Task: estimate the RPBE result for the (110) surface of diamond (carbon) (hydrogen-terminated film, 11.4 Å thick).
Answer: surface energy γ relative to the bulk crystal and gas-phase H$_2$ -0.731 J/m2

Task: estimate the PBE result for orthorhombic RuGeO$_4$ (Cmmm, no. 65).
Answer: calculated band gap E$_g$ 0.00 eV

Q: What does PET-MAD-S 1.6 (machine-learned potential) give for a neutral vacant Ga site in orthorhombic GaAl$_2$NAs$_2$ (Imm2, no. 44) (30-atom simulation cell, with respect to the elemental phases)?
A: The formation energy E$_f$ is 2.70 eV.

Task: estimate the PBE result for the (110) surface of tetragonal V$_2$CN (P4/mmm, no. 123) (8.3 Å thick film).
Answer: density of electronic states g(E) within roughly 0.2 eV on either side of the Fermi level 0.809 states/eV per atom

Q: What does PBE+D3(BJ) give for NaTl-type LiZn (Fd$\bar{3}$m, no. 227) (remark: doubtful: it includes the strain energy of another functional's geometry)?
A: The enthalpy of formation is -0.23 eV/atom.

Q: What does LAK give for rhombohedral MgCd$_3$ZnTe$_5$ (R3m, no. 160)?
A: The calculated min. direct gap is 1.610 eV.

Q: What does PBEsol give for the (11$\bar{2}$0) surface of hexagonal Co$_3$Ge$_2$ (P$\bar{6}$m2, no. 187) (7.8 Å thick film)?
A: The mean NN distance is 2.326 Å, the distance between the top and bottom atomic planes of the slab is 6.068 Å and the minimum nearest-neighbour distance is 2.216 Å.

Task: estimate the r2SCAN result for the (11-20) surface of YAlO3 (R-3c) (5.3 Å film).
Answer: VBM depth below vacuum 6.56 eV

Task: estimate the r2SCAN+D3(BJ) result for cubic cesium lead bromide (remark: doubtful: it includes the strain energy of another functional's geometry).
Answer: enthalpy of formation -1.63 eV/atom

Q: What does HSE06 give for Ge-site Ga in a sheet of GST124 (GeSb$_2$Te$_4$) (1 out of 4)?
A: The work function φ is 4.66 eV.

Task: estimate the optB88-vdW result for a sheet of TaMoSe4 (Cm) (1 layer).
Answer: density of electronic states g(E) within roughly 0.2 eV on either side of the Fermi level 0.605 states/eV per atom

Q: What does PBEsol give for orthorhombic CaPbHf$_2$O$_6$ (Pmm2, no. 25)?
A: The D$_{calc}$ is 8.320 g/cm³, the mean NN distance is 2.113 Å, the a-axis length is 4.069 Å, the cell parameter along the b axis is 8.165 Å, the lattice parameter c is 4.207 Å and the avg. distance from Hf to its 5 NNs is 2.046 Å.

Task: estimate the SevenNet-0 (machine-learned potential) result for trigonal Mg$_3$Zn$_2$CdO$_6$ (P31m, no. 157).
Answer: enthalpy of formation -1.99 eV/atom

Q: What does rSCAN give for orthorhombic iridium(III) selenide (Ir$_2$Se$_3$) (Pbcn, no. 60) (remark: doubtful: it includes the strain energy of another functional's geometry)?
A: The enthalpy of formation is -0.33 eV/atom.

Q: What does PBE give for Ti2IrNiGe2 (Pmn21)?
A: The enthalpy of formation is -0.68 eV/atom.

Task: estimate the PBE result for rhombohedral PtAu (R$\bar{3}$m, no. 166).
Answer: enthalpy of formation 0.03 eV/atom